According to hybrid DFT (HSE06), a neutral La vacancy in La2RuN3 in Immm (30-atom cell, from the pure elements) (remark: doubtful: it includes the strain energy of another functional's geometry) has a formation energy E_f of 7.40 eV.
At the DFT (r2SCAN) level, a neutral Al interstitial in Sc9HfAl2 in P4/mmm (24-atom cell, from the pure elements) shows a formation energy E_f of 1.69 eV.
At the BLYP level, the Sn_Ca^{×} defect in tetragonal SnGa4Zn3Ca2 in P-4m2 (30-site supercell, all Δμ = 0 relative to the elemental phases) (remark: doubtful: it includes the strain energy of another functional's geometry) shows a formation energy E_f of 2.68 eV.
According to hybrid DFT (HSE06), the V_Ta^{×} defect (next to 6 Mo, 2 Nb and 6 Ta) in orthorhombic Mo3NbTa4 in Pmmm (32-site supercell, all Δμ = 0 relative to the elemental phases) (remark: doubtful: it includes the strain energy of another functional's geometry) has a formation energy E_f of 4.49 eV.